With DFT (PBEsol), we obtain for BaCaLa₂Ir [P4/mmm] a bulk modulus K of 39 GPa.